- La₃Tl₃S₃TeSe₂ (Cm, no. 8): WC (remark: doubtful: it includes the strain energy of another functional's geometry) enthalpy of mixing ΔH_mix from the R3m end members LaTlSSe and LaTlSTe 3.796 meV/atom